We ran r2SCAN meta-GGA on Sr4NiPd3Se8 [C2/m] (remark: doubtful: the gap is so narrow that the bands may be inverted) and found that its directionally averaged hole effective mass (harmonic mean) is 2.871 m0.